DFT results

gas-phase ion-pair formation e⁻ + BH(OMe) → BH⁻ + OCH3⁺ (rearranged) + e⁻ | CCSD(T)//ωB97X-D3(BJ) (remark: not checked against measurements) | thermochemical threshold energy at 0 K: 12.03 eV
appearance of Br⁺ from gaseous AlOBr under electron impact (co-products: AlO + 2 e⁻) | B2GP-PLYP-D3(BJ)//ωB97X-D3(BJ) (remark: not checked against measurements) | thermochemical threshold energy at 0 K: 15.54 eV
gas-phase dipolar dissociation e⁻ + Re(NH2) → Re⁺ + NH2⁻ + e⁻ | B2GP-PLYP-D3(BJ)//ωB97X-D3(BJ) (remark: not checked against measurements) | thermochemical threshold energy at 0 K: 9.85 eV
gas-phase dissociative electron attachment e⁻ + W(CO)4(CNMe) → W(CO)3(CNMe)⁻ + CO, CNMe: methyl isocyanide | r2SCAN-D4//ωB97X-D3(BJ) (remark: not checked against measurements) | thermochemical threshold energy at 0 K: 0.32 eV
the gas-phase ion-pair formation e⁻ + CMe4 → tBu⁺ + CH3⁻ + e⁻, parent molecule: neopentane | CCSD(T)//ωB97X-D3(BJ) (remark: not checked against measurements) | thermochemical threshold energy at 0 K: 10.46 eV
the gas-phase dissociative electron attachment e⁻ + InMe(CF3) → InMe⁻ + CF3 | PBE0-D3(BJ)//ωB97X-D3(BJ) (remark: not checked against measurements) | thermochemical threshold energy at 0 K: 0.92 eV
gas-phase dissociative ionization e⁻ + SnMe3(NC4H8) → SnMe2(NC4H8) + CH3⁺ + 2 e⁻, ligand: pyrrolidino | r2SCAN-D4//ωB97X-D3(BJ) (remark: not checked against measurements) | thermochemical threshold energy at 0 K: 12.63 eV
gas-phase ion-pair formation e⁻ + Ir(hfac)(C2H4) → Ir(hfac)⁻ + C2H4⁺ + e⁻, hfac: hexafluoroacetylacetonato | ωB97M-V//ωB97X-D3(BJ) (remark: not checked against measurements; spin-contaminated) | thermochemical threshold energy at 0 K: 10.95 eV
gas-phase dissociative electron attachment e⁻ + GeH2(iPr) → GeH2⁻ + iPr | B2GP-PLYP-D3(BJ)//ωB97X-D3(BJ) (remark: not checked against measurements) | thermochemical threshold energy at 0 K: 0.88 eV
gas-phase dissociative electron attachment e⁻ + HfCl4(SMe2) → HfCl3(SMe2) + Cl⁻ | PBE0-D3(BJ)//ωB97X-D3(BJ) (remark: not checked against measurements) | thermochemical threshold energy at 0 K: 1.54 eV
gas-phase dissociative electron attachment e⁻ + Zr(NMe2)(OH)2 → Zr(NMe2)(OH) + OH⁻ | r2SCAN-D4//ωB97X-D3(BJ) (remark: not checked against measurements; a ground state's spin is unsure) | thermochemical threshold energy at 0 K: 4.05 eV
dissociative electron attachment to gas-phase C2F3I forming CF2⁻ and CFI, parent molecule: trifluoroiodoethylene | PBE0-D3(BJ)//ωB97X-D3(BJ) (remark: not checked against measurements) | thermochemical threshold energy at 0 K: 3.69 eV
gas-phase Br⁺ formation via e⁻ + TiBr → Ti + Br⁺ + 2e⁻ | r2SCAN-D4//ωB97X-D3(BJ) (remark: not checked against measurements; includes a large, rough spin-orbit shift; a ground state's spin is unsure) | thermochemical threshold energy at 0 K: 16.35 eV
dissociative electron ionisation of an isolated SiCl3(NH2) molecule into SiCl3⁺, neutral NH2 and 2 outgoing electrons | CCSD(T)//ωB97X-D3(BJ) (remark: not checked against measurements) | thermochemical threshold energy at 0 K: 12.54 eV
electron-impact ion-pair formation from gas-phase SiI4 giving SiI3⁺ and I⁻ | r2SCAN-D4//ωB97X-D3(BJ) (remark: not checked against measurements) | thermochemical threshold energy at 0 K: 6.96 eV
electron-impact ion-pair formation from gas-phase HCHO giving HCO⁺ and H⁻ | CCSD(T)//ωB97X-D3(BJ) (remark: not checked against measurements) | thermochemical threshold energy at 0 K: 11.13 eV
the gas-phase dissociative electron attachment e⁻ + IrF3Cl → IrF2Cl + F⁻ | PBE0-D3(BJ)//ωB97X-D3(BJ) (remark: not checked against measurements) | thermochemical threshold energy at 0 K: 0.26 eV
electron-impact ion-pair formation from gas-phase SnHI3 giving SnI3⁺ and H⁻ | r2SCAN-D4//ωB97X-D3(BJ) (remark: not checked against measurements) | thermochemical threshold energy at 0 K: 9.59 eV
e + SeO2Br2 → O + SeOBr2+ + 2e (dissociative ionization, gas phase) | ωB97M-V//ωB97X-D3(BJ) (remark: not checked against measurements) | thermochemical threshold energy at 0 K: 12.50 eV
e + COBr → O + CBr+ + 2e (dissociative ionization, gas phase) | PBE0-D3(BJ)//ωB97X-D3(BJ) (remark: not checked against measurements) | thermochemical threshold energy at 0 K: 16.49 eV
gas-phase ion-pair formation e⁻ + Si(NMe2)2(OMe) → Si(NMe2)(OMe)⁺ + NMe2⁻ + e⁻ | PBE0-D3(BJ)//ωB97X-D3(BJ) (remark: not checked against measurements) | thermochemical threshold energy at 0 K: 9.42 eV
the gas-phase dissociative ionization e⁻ + HfBr(NMe2) → Hf(NMe2) + Br⁺ + 2 e⁻ | ωB97M-V//ωB97X-D3(BJ) (remark: not checked against measurements; includes a large, rough spin-orbit shift; the spin-orbit correction may lower a closed shell slightly too much) | thermochemical threshold energy at 0 K: 16.17 eV
the gas-phase dissociative ionization e⁻ + HfCpBr2 → HfCpBr⁺ + Br + 2 e⁻ | ωB97M-V//ωB97X-D3(BJ) (remark: not checked against measurements) | thermochemical threshold energy at 0 K: 10.97 eV
the gas-phase ion-pair formation e⁻ + Ti(NMe2)(OH)2 → Ti(NMe2)(OH)⁺ + OH⁻ + e⁻ | B2GP-PLYP-D3(BJ)//ωB97X-D3(BJ) (remark: not checked against measurements) | thermochemical threshold energy at 0 K: 9.67 eV
gas-phase dissociative electron attachment e⁻ + SeCl(NHMe) → SeCl + NHMe⁻ | PBE0-D3(BJ)//ωB97X-D3(BJ) (remark: not checked against measurements) | thermochemical threshold energy at 0 K: 2.18 eV
the gas-phase ion-pair formation e⁻ + CF3CH=CF2 → CF3CCF2⁺ (rearranged) + H⁻ + e⁻, parent molecule: 1,1,3,3,3-pentafluoropropene | CCSD(T)//ωB97X-D3(BJ) (remark: not checked against measurements) | thermochemical threshold energy at 0 K: 12.21 eV
the gas-phase dissociative electron attachment e⁻ + TiCl3(NC4H8) → TiCl2(NC4H8)⁻ + Cl, ligand: pyrrolidino | PBE0-D3(BJ)//ωB97X-D3(BJ) (remark: not checked against measurements) | thermochemical threshold energy at 0 K: 2.92 eV
the gas-phase ion-pair formation e⁻ + SnMeF2 → SnMeF⁺ + F⁻ + e⁻ | ωB97M-V//ωB97X-D3(BJ) (remark: not checked against measurements) | thermochemical threshold energy at 0 K: 8.90 eV
appearance of Cl⁺ from gaseous GaCl(AsH3) under electron impact (co-products: Ga(AsH3) + 2 e⁻) | r2SCAN-D4//ωB97X-D3(BJ) (remark: not checked against measurements) | thermochemical threshold energy at 0 K: 17.67 eV
dissociative attachment of a free electron to IrOBr (gas phase, products IrO⁻ and Br) | r2SCAN-D4//ωB97X-D3(BJ) (remark: not checked against measurements) | thermochemical threshold energy at 0 K: 1.55 eV
gas-phase dissociative ionization e⁻ + HfCl(OEt) → Hf(OEt) + Cl⁺ + 2 e⁻ | B2GP-PLYP-D3(BJ)//ωB97X-D3(BJ) (remark: not checked against measurements; the spin-orbit correction may lower a closed shell slightly too much) | thermochemical threshold energy at 0 K: 18.18 eV
the gas-phase ion-pair formation e⁻ + Ru(CO)5 → Ru(CO)4⁻ + CO⁺ + e⁻ | B2GP-PLYP-D3(BJ)//ωB97X-D3(BJ) (remark: not checked against measurements) | thermochemical threshold energy at 0 K: 13.49 eV